First-principles data

| Crystal | Symmetry | System | measured | Method | Remark | Result |
|---|---|---|---|---|---|---|
| Ga8P3As2Sb3 | Pm | +1.2% biaxial strain in the (100) plane | - | DFT-LDA | doubtful: the gap is so narrow that the bands may be crossed or inverted | theoretical direct band gap 0.089 eV |
| Nb4CN3 | Pm-3m, No. 221 | - | - | AM05 | doubtful | near-Fermi-level density of states (DOS, window half-width ≈ 0.2 eV) 0.513 states/eV per atom |
| ordered MgS0.5Se0.5 | P-4m2, No. 115 | (001)-plane biaxial strain: +1% | - | GGA-PBE | - | direction-averaged in-plane stress σip (positive for tension) 0.390 GPa |
| IrAl5 | R-3c, No. 167 | (0001) plane strained biaxially by +1.6%, remaining dimensions unchanged | - | PET-OMat-S (machine-learned potential) | - | ΔE vs. the undeformed cell 6.628 meV atom⁻¹; direction-averaged in-plane stress σip (positive for tension) 4.108 GPa |
| Ca5OSe4 | I4/mmm, No. 139 | - | - | GGA-PBEsol | - | volumetric mass density 3.786 g/cm3; average distance from each atom to its closest neighbor 2.676 angstrom; lattice parameter a 4.072 angstrom; cell length c 28.16 angstrom; average of the 6 shortest interatomic distances from the Se site 2.905 angstrom |
| SnNbMoSe6 | P3m1, No. 156 | same cell size and shape as SnVMoSe6 | - | rev-vdW-DF2 | - | theoretical bandgap 0.0 eV |
| In4B2NSb5 | P3m1, No. 156 | - | - | r2SCAN meta-GGA | - | near-Fermi-level density of states (DOS, window half-width ≈ 0.4 eV) 0.337 states/eV per atom |
| cubic perovskite CsCaF3 | - | (001)-plane biaxial strain: +1% | - | DFT-LDA | - | theoretical bandgap 6.4 eV |
| ordered Ge1.5Si1.5N4 | C2, No. 5 | (010)-plane biaxial strain: -2% | - | GGA-PBEsol | - | atomic volume 10 Å^3/atom |
| ordered In0.4Ga0.2Al0.4P | R3m, No. 160 | uniaxial [1-100] strain of +2.4% | - | r2SCAN meta-GGA | - | lowest q = 0 optical phonon frequency ν_opt (minus sign if imaginary) 44.67 1/cm; ⟨ε∞⟩ 8.680; isotropically averaged refractive index n(λ → ∞) 2.946 |
| Cd2V2O7 | C2/m, No. 12 | - | - | GGA-PBE | - | Voigt–Reuss–Hill shear modulus 26.31 GPa; E_Hill 71.32 GPa; polycrystalline Poisson's ratio ν (Hill average) 0.355; vL (polycrystal) 5.091 km s⁻¹; S-wave velocity of the polycrystalline material 2.412 km s⁻¹ |
| ordered Mg0.5Cd0.5Te | I-42d, No. 122 | - | - | PET-OMat-S (machine-learned potential) | - | ΔE relative to R3m -0.76 meV atom⁻¹ |
| B5AsSb4 | R3m, No. 160 | - | - | GGA-PBEsol | - | atomic volume 17 Å^3/atom |
| FeCo3 | Pmm2, No. 25 | - | - | GGA-PBEsol | - | near-Fermi-level density of states (DOS, window half-width ≈ 0.2 eV) 1.151 states/eV per atom; average electron speed at the Fermi level 2.173 10⁵ m/s; spin polarization near the Fermi level -42.87 %; largest on-site spin moment 2.327 Bohr magnetons |
| Sc2CdS4 | Fd-3m | - | - | DFT-LDA | - | average electron effective mass 0.23 m₀ |
| ordered InP0.5As0.5 | Pmn2_1, No. 31 | - | - | HSEsol | - | theoretical direct band gap 0.829 eV |
| LiAgCO3 | Pm, No. 6 | - | - | r2SCAN meta-GGA | doubtful: it includes the strain energy of another functional's geometry | E_form -1.4 eV atom⁻¹ |
| ordered KHg0.5Zn0.5As | P-6m2, No. 187 | - | - | GGA-PBEsol | - | E_form -0.4 eV atom⁻¹ |
| Li5PS4Cl2 | Amm2, No. 38 | (001) plane strained biaxially by +1%, remaining dimensions unchanged | - | GLLB-SC | - | average electron effective mass 1.24 m₀ |
| ordered SnS0.5Se1.5 | - | two-dimensional structure | - | PBE0@PBE | - | CBM depth below vacuum 4.8 eV |
| Pb2CdCl6 | I4/mmm, No. 139 | - | - | r2SCAN meta-GGA | - | atomic volume 27 Å^3/atom |
| Ta2O5 | Pmmn, No. 59 | (100)-plane biaxial strain: -1.5% | - | GGA-PBE | - | average electron effective mass 0.41 m₀ |
| MoSeTe | P3m1, No. 156 | (0001)-plane biaxial strain: -0.75% | - | PBE0@PBE | - | theoretical bandgap 1.4 eV |
| Cd5ZnS5Se | P3m1, No. 156 | P = 1 GPa | - | GGA-PBE | - | atomic volume 25 Å^3/atom |
| alpha-SnO | - | - | - | DFT-LDA | without LO-TO splitting | highest optical phonon frequency at Γ 473 1/cm |
| rock-salt RbCl | - | P = 0.5 GPa | RbCl (Fm-3m) at ambient pressure: band gap = 8.29 eV | GW (G₀W₀@PBE) | - | theoretical bandgap 7.9 eV |
| β-Si3N4 | P6_3/m, No. 176 | P = 5 GPa | Si3N4 (β, P63/m) at ambient pressure: a = 7.59, c = 2.92 Å (powder, X-ray and electron diffraction), density = 3.1 g/cm³ (ceramic, hot-pressed) | GGA-PBEsol | - | lattice parameter a 7.575 angstrom; cell length c 2.893 angstrom; volumetric mass density 3.240 g/cm3; average distance from each atom to its closest neighbor 1.726 angstrom; minimum first-shell distance around N 1.723 angstrom; longest N bond length in the first coordination shell 1.731 angstrom |
| Co5Ag2Cu | P3m1, No. 156 | - | - | GGA-PBEsol | - | atomic volume 12 Å^3/atom |
| GaBN2 | P3m1, No. 156 | (0001)-plane biaxial strain: +0.8% | - | r2SCAN meta-GGA | - | atomic volume 9 Å^3/atom |
| AgAsO2 | P4mm, No. 99 | same cell size and shape as AgSbO2 | - | r2SCAN meta-GGA | doubtful | near-Fermi-level density of states (DOS, window half-width ≈ 0.2 eV) 0.093 states/eV per atom |
| ordered Ge0.75Si0.25O2 | C2/m, No. 12 | - | - | GGA-PBEsol | - | average electron effective mass 0.28 m₀ |
| LiZn | R-3m, No. 166 | - | - | GGA-PBEsol | - | E_form -0.1 eV atom⁻¹ |